Computed values

MS2 predicts that zinc-blende SnGe (remark: doubtful: it includes the strain energy of another functional's geometry) has an E_f of 0.03 eV/atom.
PBE0@PBE predicts that the (110) surface of 3C-SiC [F-43m] (9.3 Å film, hydrogen-capped) has a calculated minimum direct energy gap of 3.614 eV. When bulk SiC (3C, F-43m) is measured, the smallest direct gap is 6.0 eV (298 K).
WC gives the nickel trialuminide (010) surface [P21/m] (film 8.6 angstroms in thickness) a workfunction of 4.27 eV.
PET-OMat-S+D3(BJ) (machine-learned potential) gives GeSi2N4 [P21/m] a mean atomic volume of 11.1 Å³ per atom.
PW91 gives the (0001) surface of β-Ge3N4 [P63/m] (6.2 Å film) (remark: doubtful: it includes the strain energy of another functional's geometry) a surface energy σ of 1.83 J m⁻².
r2SCAN+rVV10 predicts that Ti incorporated on the Ta sublattice in Li2TaNbO6 [R3] (substitution level 1/4) (remark: doubtful) has a net spin magnetization integrated over the cell of 1 μ_B.
PBE predicts that zinc silicon nitride [P21/c] has a calculated band-gap energy of 2.99 eV.
PBEsol gives neutral antisite Al on the Ga sublattice (4-fold site) in Ga2AlN2As [P3m1] (24-atom simulation cell) a largest displacement of a host atom of 0.043 angstrom.
PBE predicts that the MnFe2 (001) surface [Fmmm] (film 18.1 angstroms in thickness) has an average distance from each atom to its closest neighbor of 2.423 angstrom, a slab thickness d between the centres of the outermost atoms of 16.00 angstrom and a min. internuclear distance of 2.408 angstrom.
r2SCAN+rVV10 predicts that Cs3TlSn2Cl12 [P-4m2] has an average electron effective mass of 0.51 m_0.
PBE predicts that Ag4GeCS6 [Cm] has an E_f of -0.02 eV/atom.
MACE-MPA-0 (machine-learned potential) gives a neutral C interstitial in Hf3Cu4Ge2 [P-62m] (27-atom cell, from the pure elements) a ΔE_f of 0.30 eV.
r²SCAN predicts that an ultrathin sheet of TaNbWSe4S2 (remark: doubtful) has an electron affinity of 5.38 eV.
PBE+D3(BJ) gives the (100) surface of Ag2Na2OTe [Cmm2] (16.3 Å film) a calculated band-gap energy of 1.57 eV.
WC predicts that the HgMg3S2Te2 (11-20) surface [P3m1] (film 10.8 angstroms in thickness) has an electron affinity of 3.76 eV.
PET-OMat-S+D3(BJ) (machine-learned potential) predicts that an ultrathin sheet of 1T-hafnium disulfide (2L) has a cleavage energy E_cl of 0.43 J m⁻².